Simulation summary

BaPd2Ag4 (space group I4/mmm) was studied in LDA (remark: doubtful: it includes the strain energy of another functional's geometry), where its energy of formation equals -0.15 eV per atom.
MgCuAgTiS4 (space group I-4) was studied in PET-OMat-S+D3(BJ) (machine-learned potential), where its energy of formation equals -0.91 eV per atom.
Within r²SCAN+D3(BJ), a sheet of Hf3ZrS8 (space group R-3m) (1 layer) is found to have an energy of formation of -1.81 eV per atom.
Within r2SCAN, ordered In0.5Al0.5P0.5Sb0.5 (space group Cc) is found to have an energy of formation of -0.38 eV per atom.
Within WC, CSiGe2 (space group Pmn21) (remark: doubtful: it includes the strain energy of another functional's geometry) is found to have an energy of formation of 0.33 eV per atom.
IrCoNi2Al4 (space group I4mm) was studied in PET-OMat-S (machine-learned potential), where its energy of formation equals -0.69 eV per atom.
Within HSE06, RhPt3Pd3 (space group R-3) (remark: doubtful: it includes the strain energy of another functional's geometry) is found to have an energy of formation of 0.00 eV per atom.
Within N12, PbCd3Se4 (space group Pm) (remark: doubtful: it includes the strain energy of another functional's geometry) is found to have an energy of formation of -0.44 eV per atom.
Within r2SCAN, silicon carbide (SiC) (space group Cm) (remark: doubtful: it includes the strain energy of another functional's geometry) is found to have an energy of formation of 0.48 eV per atom. Measurements on SiC (β, cubic, F-43m) find a formation enthalpy of -65.3 kJ/mol (298 K).
Within PBEsol, Fe6Ge2P (space group P-62m) is found to have an energy of formation of -0.29 eV per atom.
NaHf3O6 (space group Cm) was studied in r2SCAN, where its energy of formation equals -3.38 eV per atom.
Within SevenNet-l3i5 (machine-learned potential), Y8FeSb3Se4 (space group R-3m) is found to have an energy of formation of -1.28 eV per atom.
Mg3Hf3Zr (space group P63/m) was studied in PBEsol, where its energy of formation equals 0.08 eV per atom.
Within HSE06, LaYAg2 (space group Fm-3m) (remark: doubtful: it includes the strain energy of another functional's geometry) is found to have an energy of formation of -0.30 eV per atom.
Within HSE06, K5Rb3Th2Se8 (space group P1) is found to have an energy of formation of -1.52 eV per atom.
Within r2SCAN, ordered Cd0.4Zn0.6S0.4Se0.6 (space group R3m) is found to have an energy of formation of -0.82 eV per atom.